Computed values

crystal; space group; functional; formation energy [eV per atom]
Mo2Si2P5; R3m; r²SCAN+D4; -0.43
AcBi2; P-1; r²SCAN+rVV10; -0.85